We ran vdW-DF3-opt2 on Y3AsP2O12 in #21 (remark: doubtful: it includes the strain energy of another functional's geometry) and found that its alloy formation enthalpy from the P6222 parent compounds YPO4 and YAsO4 is 1.783 meV atom⁻¹.